cubic VGaF3 (space group Pm-3m, cubic)
functional: HSE
volume: 14.2 A^3/atom

SrCuPb (space group I41md)
functional: r²SCAN
remark: without LO-TO splitting
top zone-centre optical mode: 170 cm-1